Calculated properties

optB88-vdW//rev-vdW-DF2 gives AlF adsorbed on the Mo (111) facet (remark: the same calculation in rev-vdW-DF2 missed its lab check) an adsorption energy (negative if bound) of -2.98 eV and a formation energy (against Al(s), HF(g) and H2(g)) of -3.13 eV.
HSE06 hybrid DFT predicts that LuPtP (P-6m2) (r2SCAN structure) (remark: the lattice has imaginary phonons at 295 K in one or more functionals) has a product ρλ of resistivity and mean free path (constant mean free path, along a) of 18.4 ×10⁻¹⁶ Ω m², a product ρλ of resistivity and mean free path (constant mean free path, along c) of 14.6 ×10⁻¹⁶ Ω m² and a product ρλ of resistivity and mean free path (constant mean free path, from the conductivity's mean over directions) of 16.9 ×10⁻¹⁶ Ω m².
r2SCAN meta-GGA predicts that an O atom (bonded to 2 Ga and 1 Zn; to 3 Ga and 1 Zn without the defect; 2.71 Å from the defect) at interstitial H (charge -1; as H on metal; nearest metals Ga at 1.6 Å, Ga at 2.1 Å, Ga at 2.9 Å, Zn at 3.1 Å and Zn at 3.2 Å) in amorphous oxide of Ga and Zn in the atomic ratio 2:1 (remark: such values missed their lab check; a learned potential made the glass; usually not the lowest form at this charge; includes a lasting rearrangement of the glass) has a quadrupole coupling C_Q of ¹⁷O of 2.79 MHz and a field-gradient asymmetry η of 0.82.
r2SCAN meta-GGA gives an In atom (neighbours O at 2.09, 2.17, 2.18, 2.19, 2.23 and 2.25 Å; nearest metal Zn at 3.02 Å; 5.12 Å from the defect) at an O vacancy (charge +1; the missing O was bonded to 2 Ga and 1 Zn; nearest metals Ga at 1.6 Å, Zn at 2.2 Å, Ga at 2.7 Å, Zn at 2.9 Å and Ga at 3.4 Å) in amorphous multicomponent oxide with In, Ga and Zn cations in a mole ratio of 2:1:2 (remark: not checked against measurements; a learned potential made the glass; this method's Ga and In couplings were 30 to 70% too small in two measured radicals; the isotropic part lacks core polarization; this form is never the stable one in HSE06) an isotropic ¹¹⁵In hyperfine coupling of 35.0 MHz, a principal ¹¹⁵In hyperfine value (smallest in size) of 33.8 MHz, a principal ¹¹⁵In hyperfine value (middle in size) of 34.0 MHz and a principal ¹¹⁵In hyperfine value (largest in size) of 37.4 MHz.
RPBE on rescaled r²SCAN geometries predicts that one Cl atom captured by the N monovacancy in cubic ZrN (Fm-3m) (Cl adjacent to 6 Zr and 12 N, including the cost of creating the N vacancy, relative to gas-phase Cl2 and pure nitrogen) (remark: not checked against measurements) has a solution energy (without zero-point energy) of 4.02 eV and a solution energy (with zero-point energy from r2SCAN) of 4.07 eV.
LAK on r²SCAN geometries gives an O atom (bonded to 1 Ga and 2 Zn; to 2 Ga and 1 Zn without the defect; 2.83 Å from the defect) at interstitial H (charge -1; as H on metal; nearest metals Ga at 1.5 Å, Ga at 1.9 Å, Ga at 3.1 Å, Ga at 3.6 Å and In at 3.8 Å) in amorphous multicomponent oxide with In, Ga and Zn cations in a mole ratio of 2:3:1 (remark: such values missed their lab check; a learned potential made the glass; usually not the lowest form at this charge; includes a lasting rearrangement of the glass; the sign means little, as η is near 1) a quadrupole coupling C_Q of ¹⁷O of -4.03 MHz.
harmonic transition-state theory on RPBE//rev-vdW-DF2 gives the reaction cyclo[CCCH2CH2CCHCH2CH2]* + O* → cyclo[CCCH2CH2CHCCH2CH]* + OH* on Ir(211) (remark: the barrier may be too low, as DFT didn't follow the whole path) a log10 of the forward rate constant in s⁻¹ (200 °C, per site at unit coverages) of -12.9, a log10 of the forward rate constant in s⁻¹ (300 °C, per site at unit coverages) of -8.3, a log10 of the forward rate constant in s⁻¹ (400 °C, per site at unit coverages) of -5.1 and a log10 of the backward rate constant in s⁻¹ (300 °C, per site at unit coverages) of -7.5.
HSE06 (relaxed in HSE06) + transition-state theory with r²SCAN prefactors gives interstitial H in amorphous In-Zn oxide (In:Zn = 5:1) (mean over samples) (remark: a learned potential made the glass; the activation energy is too high, to judge by measurements) a log10 of the defect's diffusivity in cm²/s (at 100 °C, Fermi level at the conduction band minimum, with trapping at charge -1) of -17.4, a log10 of the defect's diffusivity in cm²/s (at 200 °C, Fermi level at the conduction band minimum, with trapping at charge -1) of -14.1, a log10 of the defect's diffusivity in cm²/s (at 300 °C, Fermi level at the conduction band minimum, with trapping at charge -1) of -11.9 and a log10 of the defect's diffusivity in cm²/s (at 400 °C, Fermi level at the conduction band minimum, with trapping at charge -1) of -10.4.
ωB97M-V//ωB97X-D3(BJ) predicts that removal of one neutral CF3 fragment from the free B(CF3)Cl2⁻ ion to leave BCl2⁻ (remark: not checked against measurements) has a dissociation energy at 0 K of 3.99 eV.
r²SCAN molecular dynamics gives one impact of a neutral 35 eV Ar atom on HfO2(-111) (monoclinic, fluorinated, 18.3 F/nm²) (incident along the normal, aimed at a point 0.1 Å from the highest Hf atom, on a line that passes 0.54 Å from F 1.8 Å above the top and 0.10 Å from Hf at the top, slab at 0 K, depths below the host's highest atom, negative above it) (remark: one trajectory, not a mean) a kinetic energy of the projectile (at 1 fs) of 35.01 eV, a kinetic energy of the projectile (at 6 fs) of 34.85 eV, a kinetic energy of the projectile (at 11 fs) of 32.99 eV, a kinetic energy of the projectile (at 16.5 fs) of 22.10 eV, a kinetic energy of the projectile (at 19.1 fs) of 15.08 eV and a kinetic energy of the projectile (at 24.9 fs) of 9.29 eV.
r²SCAN+rVV10 gives the reaction O-H* + SiMe3(NEt2) → O-SiMe3* + HNEt2 (SiMe3(NEt2) = (diethylamino)trimethylsilane) on amorphous SiO2 with 4.1 OH/nm² (1.45 nm² surface unit cell) (remark: one patch of a glass that a learned potential made; the reference surface relaxed to a lower form; the slab has a lower form) a length of the new Si-O bond in the product of 1.69 Å.
r2SCAN meta-GGA gives an In atom (bonded to 5 O; 2.73 Å from the defect) at interstitial H (charge +1; as a hydroxyl; nearest metals In at 2.6 Å, Zn at 2.6 Å, In at 2.6 Å, In at 2.6 Å and In at 2.7 Å) in amorphous multicomponent oxide with In, Ga and Zn cations in a mole ratio of 5:1:3 (remark: not checked against measurements; a learned potential made the glass; without the cell's charged background, about 0.2 eV higher per unit of positive charge; with the core hole its sign may differ) an initial-state In 1s binding-energy shift (relative to its element's mean in the defect-free film) of 0.07 eV and an initial-state In 1s binding-energy shift (relative to the same atom without the defect) of 0.02 eV.